At the r2SCAN meta-GGA level, UPb in I4_1/amd, tetragonal shows an optical absorption per unit volume of a small spherical particle in water between 400 and 700 nm of 12 μm²/μm³ and an optical absorption per unit volume of a small spherical particle in water between 700 and 1350 nm of 4.5 μm²/μm³. At the HSE06 hybrid DFT level, PbMnPaO6 in C2, monoclinic shows a calculated bandgap of 2.8 eV. At the r2SCAN+rVV10 level, Sr3Mg2Bi4 in C2/m shows a Vzz at the Mg nucleus of 0.26 ×10²¹ V/m², a Mg quadrupolar asymmetry parameter ηQ of 0.60, a magnitude of CQ(Mg) of 1.23 MHz and a highest-frequency Mg NQR line of 0.348 MHz. At the r2SCAN meta-GGA level, Mg4PtAu3 in P4/mmm shows a spectral extent of optical hyperbolicity of 0.00 eV and an average interband ε₂ between 800 and 2500 nm of 41.